First-principles data

In experiments on Ag (Fm-3m), the C44 is 43.7 GPa (single crystal, 293 K, isothermal), the Poisson's ratio is 0.367 (isotropic), the longitudinal speed of sound is 3600 m/s (typical value), the transverse speed of sound is 1.61 km/s (isotropic) and the Debye temperature is 225 K (bulk). With DFT (PBEsol), we obtain for 3C-Ag an elastic constant C44 of 53.90 GPa, a ν_H of 0.364, a v_L (polycrystal) of 3.932 km/s, a transverse elastic wave velocity in the polycrystal of 1.816 km/s and a θ_D from the mean sound velocity of 238.3 K. With DFT-LDA, we obtain for ScGaAlInO6 in R3, rhombohedral (+1.5% uniaxial strain along [0001]) a lattice constant a of 5.096 Å, a c-axis lattice parameter of 13.80 Å, a density of 5.658 g/cm³, an average nearest-neighbor distance of 1.950 Å, a minimum first-shell distance around O of 1.902 Å and a first-shell O bond distance (max.) of 2.264 Å.